Cs2CdGeSO3 (P1) by DFT (r2SCAN) (remark: doubtful) -> hole eff. mass (directional harmonic avg.) 2.706 mₑ
Rh3Zn2Al (Cmmm), (010) slab, 12.6 Å thick layer by DFT (r2SCAN) -> electronic density of states near the Fermi level (within about 0.2 eV) 0.401 states/eV per atom
In5AlP6 (C2) by hybrid DFT (HSE06) -> calculated widest band gap in the vicinity of the Fermi level 1.758 eV, calculated energy gap between occupied and unoccupied states 1.758 eV
AuCu (I41/amd), (001) slab, 12.0 Å thick layer by DFT (r2SCAN) -> workfunction 4.81 eV
GaAl2AsSb2 (Cm) by N12 -> calculated Eg^dir 0.924 eV
PuNiC2 (Amm2) by vdW-DF-cx+SOC -> electronic density of states near the Fermi level (within about 0.2 eV) 1.562 states/eV per atom, highest spin moment of any atom 4.421 μ_B, maximum magnitude of the site-projected orbital moment 2.382 μ_B
Ba2FeBiO6 (Fm-3m), (110) slab, 5.8 Å thick layer by DFT (r2SCAN) (remark: not the ground state) -> highest spin moment of any atom 2.184 μ_B
IrP2 (P21/c), (010) slab, 11.6 Å thick layer by HISS -> calculated energy gap 0.66 eV [measured: bulk IrP2 (arsenopyrite, P21/c): optical gap = 1.0 eV (powder, 295 K, approximate, diffuse reflectance)]